compound & space group & theory & shear modulus μ [GPa] & modulus of elasticity in tension [GPa] \\
\hline
Ta₃Al₂C & #213 & r2SCAN & 134 & 334 \\
Sr₂MgNi₁₆ & #160 & r2SCAN & 71 & 180 \\
ordered Mg₀.₇₅Zn₀.₂₅Te & #215 & r2SCAN & 16 & 41 \\
double perovskite Ba₂YSbO₆ & - & r2SCAN & 86 & 216 \\
Sc6Fe2Pb & Immm & PBEsol & 40 & 103 \\